DFT results

According to DFT-PBEsol, ordered Ti2CoAl0.5Ga2.5 in I4mm has a volume of 13.9 Å^3/atom.